According to DFT (PBEsol), the (100) facet of body-centered tetragonal indium (thickness t = 6.7 Å) (remark: doubtful) has a density of states within about 0.2 eV of the Fermi level of 0.584 states/eV per atom.
At the r2SCAN meta-GGA level, the (112̄0) facet of trigonal Pt₂NiCuAl₅ in P3m1, No. 156 (thickness t = 6.1 Å) shows a density of states within about 0.2 eV of the Fermi level of 0.486 states/eV per atom.
At the DFT (PBEsol) level, the (110) facet of tetragonal Ti₂NbN₃ in I4/mmm, No. 139 (thickness t = 6.4 Å) shows a density of states within about 0.2 eV of the Fermi level of 0.467 states/eV per atom.
At the DFT-LDA level, the (110) facet of cubic Li₂AuGa in F4̄3m, No. 216 (thickness t = 4.4 Å) shows a density of states within about 0.2 eV of the Fermi level of 0.226 states/eV per atom.
At the DFT (PBEsol) level, the (11-20) surface of Mg2Sn2As3 in R3m (4.0 Å film) (remark: doubtful) shows a density of states within about 0.2 eV of the Fermi level of 0.196 states/eV per atom.
According to rVV10, the (001) facet of orthorhombic nickel monosilicide in Pmmn, No. 59 (thickness t = 14.0 Å) has a density of states within about 0.2 eV of the Fermi level of 0.396 states/eV per atom.
At the LDA (VWN) level, a (110) film of MnSb4 (about 8 Å thick) shows a density of states within about 0.2 eV of the Fermi level of 0.595 states/eV per atom, a spin polarisation near the Fermi level of 4.32 % and a largest spin moment on one atom of 3.317 μB.
According to r2SCAN meta-GGA, tetragonal Al₃Sn in I4/mmm, No. 139 has a density of states within about 0.2 eV of the Fermi level of 0.398 states/eV per atom and a mean Fermi velocity of 14.04 10⁵ m/s.
At the DFT (PBEsol) level, the (112̄0) facet of hexagonal RhCo in P6̄m2, No. 187 (thickness t = 6.5 Å) shows a density of states within about 0.2 eV of the Fermi level of 1.372 states/eV per atom, a spin polarisation near the Fermi level of -40.88 % and a largest spin moment on one atom of 2.086 μB.
According to DFT-LDA, the (101) surface of θ-Al2Cu in I4/mcm (7.6 Å film) has a density of states within about 0.2 eV of the Fermi level of 0.377 states/eV per atom.
According to DFT (PBE), the (110) facet of orthorhombic HfTiSi₄ in F222, No. 22 (thickness t = 8.5 Å) has a density of states within about 0.2 eV of the Fermi level of 0.614 states/eV per atom.
At the WC level, Zr2CN in R-3m shows a density of states within about 0.2 eV of the Fermi level of 0.253 states/eV per atom and a mean Fermi velocity of 8.156 10⁵ m/s.
At the DFT (PBE) level, the (112̄0) facet of rhombohedral PdPtF₆ in R3̄, No. 148 (thickness t = 13.2 Å) shows a density of states within about 0.2 eV of the Fermi level of 0.811 states/eV per atom.
According to r2SCAN meta-GGA, the (110) facet of tetragonal Hf₅CN₄ in I4/m, No. 87 (thickness t = 15.3 Å) has a density of states within about 0.2 eV of the Fermi level of 0.309 states/eV per atom.
According to r2SCAN meta-GGA, a (0001)-oriented slab of Mg₃Au (t ≈ 8 Å, outermost Mg atoms replaced with Mn) has a density of states within about 0.2 eV of the Fermi level of 0.425 states/eV per atom, a spin polarisation near the Fermi level of 7.71 % and a largest spin moment on one atom of 4.321 μB.
At the vdW-DF-C09 level, the (100) facet of tetragonal WRuN in P4/nmm, No. 129 (thickness t = 5.7 Å) (remark: doubtful: the cells may differ in a second way, such as a distortion that only some of them made, so their differences needn't come from the stated change) shows a density of states within about 0.2 eV of the Fermi level of 0.870 states/eV per atom.
At the WC level, the (001) surface of Nb in Im-3m (19.6 Å film) shows a density of states within about 0.2 eV of the Fermi level of 1.288 states/eV per atom.
According to DFT-LDA, an ultrathin sheet of monoclinic ScNbS₄ in P2/m, No. 10 (number of layers: 2) has a density of states within about 0.2 eV of the Fermi level of 0.119 states/eV per atom.
According to revPBE, a (0001) film of Mg3Sn (about 10 Å thick) (remark: doubtful) has a density of states within about 0.2 eV of the Fermi level of 0.369 states/eV per atom.
At the revPBE level, the (010) facet of orthorhombic LaAu in Cmcm, No. 63 (thickness t = 17.0 Å) shows a density of states within about 0.2 eV of the Fermi level of 1.004 states/eV per atom.
According to DFT (PBEsol), the (110) facet of monoclinic Ni₃Sn₄ in C2/m, No. 12 (thickness t = 3.8 Å) has a density of states within about 0.2 eV of the Fermi level of 0.736 states/eV per atom.
At the DFT (PBE) level, monoclinic PtNi₃ in C2/c, No. 15 shows a density of states within about 0.2 eV of the Fermi level of 1.588 states/eV per atom, a spin polarisation near the Fermi level of -75.03 % and a largest spin moment on one atom of 0.760 μB.
At the r2SCAN meta-GGA level, the (010) facet of orthorhombic NbW in Cmmm, No. 65 (thickness t = 20.5 Å) shows a density of states within about 0.2 eV of the Fermi level of 0.738 states/eV per atom.
At the revPBE level, Cu3Au-type VPt₃ shows a density of states within about 0.2 eV of the Fermi level of 1.069 states/eV per atom, a spin polarisation near the Fermi level of 72.10 % and a largest spin moment on one atom of 1.387 μB. Measurements on VPt3 (phase not stated) find an ordered moment of 1 μB (for V, 1.7 K, atomically ordered).
According to DFT (PBE), monoclinic RhPd₂ in C2/m, No. 12 has a density of states within about 0.2 eV of the Fermi level of 2.052 states/eV per atom.
At the DFT (PBE) level, a (100) film of TaW (about 11 Å thick) shows a density of states within about 0.2 eV of the Fermi level of 1.068 states/eV per atom.
At the PBE+D3 level, trigonal InGaAsSb in P3m1, No. 156 shows a density of states within about 0.2 eV of the Fermi level of 0.114 states/eV per atom.
At the DFT (PBEsol) level, the (001) surface of MoPt in Pmma (14.7 Å film) shows a density of states within about 0.2 eV of the Fermi level of 0.858 states/eV per atom.
At the DFT-LDA level, tetragonal InZrCN in P4/mmm, No. 123 shows a density of states within about 0.2 eV of the Fermi level of 0.215 states/eV per atom and a mean Fermi velocity of 7.409 10⁵ m/s.
At the DFT (PBEsol) level, the (110) facet of orthorhombic TiVSi₄ in F222, No. 22 (thickness t = 6.0 Å) shows a density of states within about 0.2 eV of the Fermi level of 0.839 states/eV per atom.
According to DFT (PBE), the (110) facet of tetragonal Co₂CdSi in P4/mmm, No. 123 (thickness t = 7.9 Å) has a density of states within about 0.2 eV of the Fermi level of 1.166 states/eV per atom.
At the rev-vdW-DF2 level, the (010) facet of monoclinic PdPtTe₂ in P2₁/m, No. 11 (thickness t = 8.0 Å) shows a density of states within about 0.2 eV of the Fermi level of 0.528 states/eV per atom.